First-principles data

gas-phase ion-pair formation e⁻ + Zr(OiPr)4 → Zr(OiPr)3⁺ + OiPr⁻ + e⁻
functional: r²SCAN-D4//ωB97X-D3(BJ)
remark: not checked against measurements
thermochemical threshold energy at 0 K: 8.63 eV

dissociative attachment of a free electron to SbH$_2$I (gas phase, products SbH$_2$⁻ and I)
functional: CCSD(T)//ωB97X-D3(BJ)
remark: not checked against measurements
thermochemical threshold energy at 0 K: 0.70 eV

process InCl$_2$(AsH$_3$)(g) + e⁻ → InCl(AsH$_3$)(g) + Cl⁺(g) + 2e⁻
functional: PBE0-D3(BJ)//ωB97X-D3(BJ)
remark: not checked against measurements
thermochemical threshold energy at 0 K: 15.10 eV

process ReO$_2$H(g) + e⁻ → Re(O)H(g) + O⁺(g) + 2e⁻
functional: r²SCAN-D4//ωB97X-D3(BJ)
remark: not checked against measurements; a ground state's spin is unsure
thermochemical threshold energy at 0 K: 20.77 eV

gas-phase dissociative ionization e⁻ + WOCl4(PMe3) → WOCl4⁺ + PMe3 + 2 e⁻
functional: ωB97M-V//ωB97X-D3(BJ)
remark: not checked against measurements
thermochemical threshold energy at 0 K: 11.45 eV

gas-phase dissociative electron attachment e⁻ + RhCp(PMe3) → RhCp⁻ + PMe3
functional: r²SCAN-D4//ωB97X-D3(BJ)
remark: not checked against measurements; a ground state's spin is unsure
thermochemical threshold energy at 0 K: 1.45 eV

gas-phase dissociative electron attachment e⁻ + HfCp(NH2) → HfCp + NH2⁻
functional: CCSD(T)//ωB97X-D3(BJ)
remark: not checked against measurements; spin-contaminated
thermochemical threshold energy at 0 K: 3.66 eV

the gas-phase dissociative electron attachment e⁻ + AlMe(NMe2) → Al(NMe2) + CH3⁻
functional: CCSD(T)//ωB97X-D3(BJ)
remark: not checked against measurements
thermochemical threshold energy at 0 K: 1.58 eV